{"compound": "Cs2SeS2", "space_group": "#36", "method": "r2SCAN+rVV10", "NN Se–S separation [Å]": 2.23, "NN Cs–S separation [Å]": 3.46, "NN Cs–Se separation [Å]": 3.49}
{"compound": "YZrNi2P2", "space_group": "P63/mmc", "method": "r²SCAN", "NN Ni–P separation [Å]": 2.23, "NN Zr–Ni separation [Å]": 2.71, "NN Y–P separation [Å]": 2.90}
{"compound": "C7H4Ag3O5P", "space_group": "#14", "method": "r2SCAN+rVV10", "NN H–C separation [Å]": 1.08, "NN C–O separation [Å]": 1.27, "dNN(C–C) [Å]": 1.39, "NN P–O separation [Å]": 1.53, "NN Ag–O separation [Å]": 2.25}
{"compound": "ZrTiAl", "space_group": "#63", "method": "r²SCAN", "NN Ti–Al separation [Å]": 2.79, "NN Zr–Al separation [Å]": 2.89}